First-principles data

Ti3SnSe8 (P-3m1, No. 164), atomically thin sheet, number of layers: 2 by PBE+D3(BJ) -> mean nearest-neighbor separation 2.567 Å, thickness excluding van der Waals radii 9.115 Å, mean interlayer distance 5.953 Å
rutile MnF2 (P42/mnm), (001) surface, 8.3 Å film by DFT-PBEsol (remark: not the ground state) -> mean nearest-neighbor separation 2.011 Å, distance between the top and bottom atomic planes of the slab 6.454 Å, shortest nearest-neighbor distance 1.916 Å
brezinaite (Cr3S4) (C2/m), (001) surface, 10.8 Å film by DFT-PBE -> mean nearest-neighbor separation 2.273 Å, distance between the top and bottom atomic planes of the slab 9.734 Å, shortest nearest-neighbor distance 2.166 Å
Mg2Ag5 (C2/m, No. 12), (001) surface, 13.2-Å-thick slab by DFT-PBE -> mean nearest-neighbor separation 2.867 Å, distance between the top and bottom atomic planes of the slab 11.92 Å, shortest nearest-neighbor distance 2.827 Å
chalcopyrite-type LiPN2, (110) surface, 4.8-Å-thick slab by DFT-PBE -> mean nearest-neighbor separation 1.690 Å, distance between the top and bottom atomic planes of the slab 3.908 Å, shortest nearest-neighbor distance 1.529 Å
PbSiAs2 (R3m, No. 160), atomically thin sheet, number of layers: 3 by PBE+D3(BJ) -> mean nearest-neighbor separation 2.460 Å, thickness excluding van der Waals radii 22.29 Å, mean interlayer distance 8.699 Å
LiFeAs (P4/nmm, No. 129), (100) surface, 5.7-Å-thick slab by DFT-PBE -> mean nearest-neighbor separation 2.425 Å, distance between the top and bottom atomic planes of the slab 3.954 Å, shortest nearest-neighbor distance 2.305 Å
w-BN, (10-10) surface, 8.8-Å-thick slab by DFT-r2SCAN -> mean nearest-neighbor separation 1.497 Å, distance between the top and bottom atomic planes of the slab 7.250 Å, shortest nearest-neighbor distance 1.390 Å
wolframite-type ScTaO4 (P2/c), (001) surface, 7.7 Å film by DFT-PBE -> mean nearest-neighbor separation 1.937 Å, distance between the top and bottom atomic planes of the slab 6.810 Å, shortest nearest-neighbor distance 1.855 Å
CoCu (R-3m, No. 166), (11-20) surface, 6.1-Å-thick slab by DFT-PBEsol -> mean nearest-neighbor separation 2.368 Å, distance between the top and bottom atomic planes of the slab 4.905 Å, shortest nearest-neighbor distance 2.275 Å
MgBrI (P3m1, No. 156), atomically thin sheet, number of layers: 2 by PBE+D3(BJ) -> mean nearest-neighbor separation 2.774 Å, thickness excluding van der Waals radii 9.748 Å, mean interlayer distance 6.562 Å
InAlPAs (R3m, No. 160), (11-20) surface, 6.1-Å-thick slab by DFT-PBEsol -> mean nearest-neighbor separation 2.414 Å, distance between the top and bottom atomic planes of the slab 4.598 Å, shortest nearest-neighbor distance 2.324 Å
SnBiSbS4 (R3m), sheet, 2 layers by rVV10 -> mean nearest-neighbor separation 2.816 Å, thickness excluding van der Waals radii 22.77 Å, mean interlayer distance 12.69 Å
YPt2Si2 (P4/nmm, No. 129), (100) surface, 6.3-Å-thick slab by DFT-PBE -> mean nearest-neighbor separation 2.549 Å, distance between the top and bottom atomic planes of the slab 4.535 Å, shortest nearest-neighbor distance 2.394 Å
VCrAs2 (Pmc21), (110) surface, 14.4 Å film by DFT-PBEsol -> mean nearest-neighbor separation 2.378 Å, distance between the top and bottom atomic planes of the slab 13.49 Å, shortest nearest-neighbor distance 2.354 Å
Cu, (110) film, about 10 Å thick, with Rh for the outermost Cu by DFT-PBEsol -> mean nearest-neighbor separation 2.514 Å, thickness excluding van der Waals radii 8.974 Å, first-neighbor distance from a substitutional site to the film's host atoms 2.552 Å